First-principles data

crystal & system & method & remark & result \\
\hline
Al(CH3CH(CH2)CH3)2Cl/IrAl(110) (Al/Ir termination) & - & rev-vdW-DF2 & an adsorbate has partly split & longest C-H bond length within the adsorbate 1.18 Å; Al-Cl bond length within the adsorbate 2.68 Å \\
TiH(CH3)Cl2 adsorbed on Al-terminated γ-TiAl(110) & - & rev-vdW-DF2 & - & longest C-H bond length within the adsorbate 1.12 Å; longest Ti-Cl bond length within the adsorbate 2.46 Å; Ti-H bond length within the adsorbate 1.85 Å \\
Zn(C2H5)(acac)/Ru(0001) adsorption system & acac: acetylacetonate & rev-vdW-DF2 & - & longest C-H bond length within the adsorbate 1.17 Å; longest Zn-O bond length within the adsorbate 2.12 Å; C-O bond length within the adsorbate 1.33 Å \\
Ta(CH3)Cl2 on Si-terminated TaSi2(10-12) & - & rev-vdW-DF2 & the surface itself rearranges & longest C-H bond length within the adsorbate 1.12 Å; longest Ta-Cl bond length within the adsorbate 2.50 Å \\
C2H6 on Mo(110) & - & rev-vdW-DF2 & - & longest C-H bond length within the adsorbate 1.11 Å; C-C bond length within the adsorbate 1.52 Å \\
WO(CH3)F3 on W(110) & - & rev-vdW-DF2 & some starts fell apart, so it may be short-lived & longest C-H bond length within the adsorbate 1.16 Å; longest W-F bond length within the adsorbate 2.10 Å; W-O bond length within the adsorbate 2.14 Å \\
CH3OH adsorbed on the (111) face of iridium with an existing adlayer of 1.9 EtCp/nm² & in-plane cell area 1.61 nm² & rev-vdW-DF2 & - & longest C-H bond length within the adsorbate 1.11 Å; C-O bond length within the adsorbate 1.42 Å; O-H bond length within the adsorbate 0.99 Å \\
C2H6 adsorbed on Cu(111) & - & rev-vdW-DF2 & - & longest C-H bond length within the adsorbate 1.11 Å; C-C bond length within the adsorbate 1.52 Å \\